{"formula": "Ru2Rh3Ag3", "sg": "#25", "xc": "SevenNet-l3i5 (machine-learned potential)", "ΔEf [eV per atom]": 0.35}
{"formula": "NbIrNiAl", "sg": "#131", "xc": "PBEsol", "ΔEf [eV per atom]": -0.48}
{"formula": "Ti6PdSe2", "sg": "P-62m", "xc": "LDA", "remark": "doubtful: it includes the strain energy of another functional's geometry", "ΔEf [eV per atom]": -0.71}
{"formula": "Mg2Y3Al", "sg": "P-3m1", "xc": "PBEsol", "ΔEf [eV per atom]": -0.23}
{"formula": "ordered Hf0.6Ti0.4SSe", "sg": "#8", "xc": "rev-vdW-DF2", "remark": "doubtful: it includes the strain energy of another functional's geometry", "ΔEf [eV per atom]": -1.42}
{"formula": "LaLu3As4", "sg": "#65", "xc": "r2SCAN", "ΔEf [eV per atom]": -1.71}
{"formula": "TiMoCo8Al2", "sg": "#156", "xc": "LDA", "remark": "doubtful: it includes the strain energy of another functional's geometry", "ΔEf [eV per atom]": -0.26}
{"formula": "CaMgCu2Sb2", "sg": "#164", "xc": "optPBE-vdW", "ΔEf [eV per atom]": -0.45}